Simulation summary

Calculations on V3Cr2W7 [Immm] (under biaxial strain of +3.6% in the (100) plane) with GGA-PBEsol yield a density of states within about 0.4 eV of the Fermi level of 0.559 states/eV per atom, an energy relative to the unstrained cell of 46.12 meV/atom and a mean in-plane stress, positive in tension of 13.31 GPa.
Calculations on ZrTi5O2 [Imm2] with HSE06 hybrid DFT (remark: doubtful: the cells may differ in a second way, such as a distortion that only some of them made, so their differences needn't come from the stated change) yield a density of states within about 0.4 eV of the Fermi level of 0.342 states/eV per atom and a highest zone-centre vibration of the computed cell of 615.4 cm⁻¹.
Calculations on CuAgIn4Sn4 [Amm2] with SOGGA yield a density of states within about 0.4 eV of the Fermi level of 0.443 states/eV per atom.
Calculations on SrP [C2/m] with HISS yield a density of states within about 0.4 eV of the Fermi level of 0.353 states/eV per atom.
With MS2, we obtain for Co6Zn3SiGe2 [Cmmm] a density of states within about 0.4 eV of the Fermi level of 0.567 states/eV per atom.
With HSE06 hybrid DFT, we obtain for ScCoAgZn [Imm2] a density of states within about 0.4 eV of the Fermi level of 0.388 states/eV per atom, a spin polarisation near the Fermi level of 12.48 % and a largest spin moment on one atom of 1.876 μB.
With GGA-PBEsol, we obtain for Ti2VCu [P42/mmc] a density of states within about 0.4 eV of the Fermi level of 1.043 states/eV per atom.
Calculations on GaAl5N3As3 [P3m1] (lattice fixed to that of GaAl5N3P3) with r2SCAN meta-GGA yield a density of states within about 0.4 eV of the Fermi level of 0.071 states/eV per atom.
With r2SCAN meta-GGA, we obtain for Ti8Fe3Ni [P422] (on the lattice of Zr8Fe3Ni) a density of states within about 0.4 eV of the Fermi level of 1.298 states/eV per atom.
Calculations on PdPtTe10 [P-1] with GGA-PBEsol yield a density of states within about 0.4 eV of the Fermi level of 0.463 states/eV per atom, a shear modulus (Hill average) of 20.46 GPa, a Young's modulus (Hill average) of 53.69 GPa, a highest zone-centre vibration of the computed cell of 163.9 cm⁻¹, an energy of mixing from PtTe5 and PdTe5 in the C2/m structure of -0.173 meV/atom and a Poisson's ratio (Hill average) of 0.312.
Calculations on SrNiRuSiGe [C222_1] with GGA-PBEsol yield a density of states within about 0.4 eV of the Fermi level of 0.447 states/eV per atom, a shear modulus (Hill average) of 63.18 GPa, a Young's modulus (Hill average) of 154.3 GPa, a highest zone-centre vibration of the computed cell of 412.4 cm⁻¹, an energy of mixing from SrNiRuGe2 and SrNiRuSi2 in the I-4m2 structure of -3.610 meV/atom and a Poisson's ratio (Hill average) of 0.222.
Calculations on Zr2P [P4/nmm] with vdW-DF3-opt2 yield a density of states within about 0.4 eV of the Fermi level of 0.599 states/eV per atom.
With rev-vdW-DF2, we obtain for MnRh2Sn [I4/mmm] a density of states within about 0.4 eV of the Fermi level of 0.350 states/eV per atom and a largest spin moment on one atom of 3.636 μB.
With MS0, we obtain for LaAg2Si2 [Fmmm] a density of states within about 0.4 eV of the Fermi level of 0.236 states/eV per atom.
Calculations on YSc3Al4Pb4 [Cm] with GGA-PBEsol yield a density of states within about 0.4 eV of the Fermi level of 0.452 states/eV per atom.
Calculations on Ag2W3Mo3O16 [C2] with SG4 yield a density of states within about 0.4 eV of the Fermi level of 0.194 states/eV per atom.
With HSE06 hybrid DFT, we obtain for Ti4Bi2Sb5As [Amm2] (under biaxial strain of +1.2% in the (010) plane) a density of states within about 0.4 eV of the Fermi level of 0.277 states/eV per atom, an energy relative to the unstrained cell of 3.644 meV/atom and a mean in-plane stress, positive in tension of 2.275 GPa.
Calculations on TiV2C2 [C2/m] with HSE06 hybrid DFT yield a density of states within about 0.4 eV of the Fermi level of 0.295 states/eV per atom.
With r2SCAN+rVV10, we obtain for TiMo5Al2C4 [P3m1] a density of states within about 0.4 eV of the Fermi level of 0.628 states/eV per atom.
Calculations on BaSrMg4Ag6 [P6/mmm] with OFR2 yield a density of states within about 0.4 eV of the Fermi level of 0.469 states/eV per atom.
Calculations on Co2Al2SiGe [Imma] with r2SCAN+rVV10 yield a density of states within about 0.4 eV of the Fermi level of 0.338 states/eV per atom, a spin polarisation near the Fermi level of 26.28 % and a largest spin moment on one atom of 0.611 μB.
Calculations on Pb2HgSnS4 [Pmm2] with HSE06 hybrid DFT yield a density of states within about 0.4 eV of the Fermi level of 0.066 states/eV per atom.
Calculations on Fe2Pd7 [Fmmm] with GGA-PBEsol yield a density of states within about 0.4 eV of the Fermi level of 0.852 states/eV per atom, a spin polarisation near the Fermi level of -38.60 %, a shear modulus (Hill average) of 69.62 GPa, a Young's modulus (Hill average) of 186.8 GPa, a largest spin moment on one atom of 3.227 μB and a Poisson's ratio (Hill average) of 0.341.
With rev-vdW-DF2, we obtain for HfWSi [P4/nmm] a density of states within about 0.4 eV of the Fermi level of 0.540 states/eV per atom.
Calculations on TiNbPd4 [Cmmm] with GGA-PBEsol yield a density of states within about 0.4 eV of the Fermi level of 0.546 states/eV per atom and a highest zone-centre vibration of the computed cell of 237.6 cm⁻¹.
With HSE06 hybrid DFT, we obtain for Rh3Al [P4/mbm] (lattice fixed to that of Pd3Al) a density of states within about 0.4 eV of the Fermi level of 0.567 states/eV per atom.
With rev-vdW-DF2, we obtain for ZrCuSn [P-6m2] a density of states within about 0.4 eV of the Fermi level of 0.443 states/eV per atom.
Calculations on MgMnSn [P4/nmm] with r2SCAN meta-GGA yield a density of states within about 0.4 eV of the Fermi level of 0.363 states/eV per atom, a highest zone-centre vibration of the computed cell of 244.2 cm⁻¹ and a largest spin moment on one atom of 3.984 μB.
Calculations on WReSe3Te [P3m1] with r2SCAN+rVV10 yield a density of states within about 0.4 eV of the Fermi level of 0.380 states/eV per atom, a spin polarisation near the Fermi level of 29.20 % and a largest spin moment on one atom of 0.895 μB.
With HSE12s, we obtain for GaP2 [Pa-3] (remark: doubtful) a density of states within about 0.4 eV of the Fermi level of 0.359 states/eV per atom.
Calculations on MgLaY [I4mm] (+1.12% shear strain between [110] and [001]) with HSE06 hybrid DFT yield a density of states within about 0.4 eV of the Fermi level of 0.989 states/eV per atom, an energy relative to the unstrained cell of 0.410 meV/atom and a shear stress of 0.379 GPa.
Calculations on Au3Co2NiO6 [C2/m] with PBEsol+SOC (remark: not the ground state) yield a density of states within about 0.4 eV of the Fermi level of 0.445 states/eV per atom, a largest spin moment on one atom of 0.959 μB and a largest orbital moment on one atom, in size of 0.078 μB.